Formula	Symmetry	System	Functional	Remark	Defect formation enthalpy ΔH_f [eV]
Hf₃Co₇Ni₂	No. 12	V_Hf× center (20-fold site), 36-atom cell, from the pure elements	PBEsol	-	5.19
MgPd₄Zn₂Ga	No. 123	Ga_Zn× center (next to 4 Mg and 8 Pd), 32-atom cell, from the pure elements	HSE06	doubtful: it includes the strain energy of another functional's geometry	-0.10
AgCuAl3	I4mm	neutral Cu vacancy, 45-atom cell, from the pure elements	LDA	doubtful: it includes the strain energy of another functional's geometry	0.78
Ti₃GeO₈	No. 3	Ge_Ti× center (site 3 of 3), 24-atom cell, from the pure elements	MACE-MPA-0 (machine-learned potential)	-	4.49
In12SnBi3	P4/mmm	neutral In-on-Bi antisite (site 2 of 2), 32-atom cell, from the pure elements	LDA	doubtful: it includes the strain energy of another functional's geometry	-0.05
FeCo₆P₄	No. 187	V_P× center (9-fold site), 33-atom cell, from the pure elements	MACE-MPA-0 (machine-learned potential)	not the ground state	3.53
Pd2In	C2/m	neutral B interstitial, 36-atom cell, Pd-rich	PET-OMAD-S (machine-learned potential)	-	0.76
Sc5Si2Sb	Fmmm	neutral Si-on-Sb antisite, 32-atom cell, from the pure elements	MS-B86bl	doubtful: it includes the strain energy of another functional's geometry	0.56